ordered In0.75Al0.25P in I-42m, #121 by DFT (r2SCAN) => V/N 24.3 Å^3/atom